Calculated properties

Formula & Symmetry & Case & Method & Result \\
\hline
RuSi & Pm-3m & freestanding 0.56-nm-diameter nanowire oriented along the [111] direction, 10 atoms per repeat, as Ru5Si5 & r2SCAN meta-GGA & fractional coordination loss 1 − ⟨Z⟩/Z_bulk of the ideal cut (neighbors within 3.03 Å) 46 %; proportion of under-coordinated atoms in the unrelaxed, as-cut geometry 100 % \\
Os & P63/mmc & freestanding 0.73-nm-diameter nanowire oriented along the [0001] direction, 13 atoms per repeat & r2SCAN meta-GGA & fractional coordination loss 1 − ⟨Z⟩/Z_bulk of the ideal cut (neighbors within 3.21 Å) 35 %; proportion of under-coordinated atoms in the unrelaxed, as-cut geometry 92 % \\